Computed values

compound	functional	result
B migration along O-Si⁴⁺-O in a-SiO2 (model B, around site 60, Si-O-Si angles 130° and 141°)	DFT-HSE06	migration barrier 3.97 eV
O–Si⁴⁺–O hop of Na around site 40 (∠Si–O–Si = 128° and 128°) in model A of a-SiO2	DFT-HSE06	formation energy relative to the atom in crystalline Si -0.93 eV; energy change in the hop -0.02 eV; migration barrier 0.91 eV